With r²SCAN+rVV10, we obtain for VSnO₄ (space group Cmmm, orthorhombic) (at a pressure of 3 GPa) a largest atomic spin magnetic moment of 1.019 Bohr magnetons.

With DFT (PBEsol), we obtain for hedenbergite (CaFeSi₂O₆) (biaxial ε∥ = +1%, (100) plane) a largest atomic spin magnetic moment of 3.403 Bohr magnetons, a total energy per atom referenced to zero strain of 1.213 meV per atom and a half-trace of the in-plane stress tensor (compression negative) of 1.734 GPa.

Calculations on Suzuki-type Na₆MnCl₈ with DFT (PBE) yield a largest atomic spin magnetic moment of 4.354 Bohr magnetons.

Calculations on Sc2Cr4O9 (space group Pbam) with DFT (r2SCAN) yield a largest atomic spin magnetic moment of 2.860 Bohr magnetons.

Calculations on NbZrTi₂O₈ (space group P4̄m2, tetragonal) with DFT (PBEsol) yield a largest atomic spin magnetic moment of 0.294 Bohr magnetons.

Calculations on Cs₂Sb₂Co₂O₇ (space group C2/m, monoclinic) with DFT (r2SCAN) yield a largest atomic spin magnetic moment of 2.870 Bohr magnetons.

With DFT-LDA, we obtain for rutile NiF2 (space group P42/mnm) a largest atomic spin magnetic moment of 1.485 Bohr magnetons. In the lab, NiF2 (P42/mnm) shows an ordered moment of 2 μB (tetragonal, for Ni, 23 K).

With PBE+U, we obtain for LiFeZr₂F₁₁ (space group C2/m, monoclinic) a largest atomic spin magnetic moment of 3.790 Bohr magnetons.

Calculations on ilmenite-type manganese metastannate (at a pressure of 3 GPa) with PBE0 yield a largest atomic spin magnetic moment of 4.569 Bohr magnetons.

Calculations on ilmenite-type nickel(II) titanate (+2.4% strain applied along the [11̄00] axis) with PBE+U yield a largest atomic spin magnetic moment of 1.746 Bohr magnetons. Experiment gives unstrained NiTiO3 (R-3) an ordered moment of 2.3 μB (for Ni, neutron diffraction).

With r²SCAN+D3(BJ), we obtain for H₁₂CuSnN₂O₆ (space group P1̄, triclinic) (biaxial ε∥ = +1.5%, (100) plane) a largest atomic spin magnetic moment of 0.642 Bohr magnetons, a total energy per atom referenced to zero strain of 0.592 meV per atom and a half-trace of the in-plane stress tensor (compression negative) of 1.395 GPa.

Calculations on Pt11Ni2In9 (space group C2/m) with DFT (PBE) yield a largest atomic spin magnetic moment of 0.000 Bohr magnetons.